Crystal & Symmetry & System & Functional & Remark & Result \\
\hline
Zr$_3$In & No. 194 & - & MACE-MPA-0 (machine-learned potential) & - & lowest q = 0 optical phonon frequency ν$_{opt}$ (minus sign if imaginary) 61.84 cm^-1 \\
C3H9ISn & P21/m & - & r2SCAN+D3(BJ) & - & mean first-shell distance ⟨R⟩ for the I site 2.787 Å \\
Y$_6$LuGaO & No. 216 & - & LAK & doubtful: it includes the strain energy of another functional's geometry & E$_f$ -0.73 eV per atom \\
Cs6OSe2 & P-3m1 & at 1 GPa & hybrid DFT (HSE06) & - & relative change in volume ΔV/V$_0$ -5.552 % \\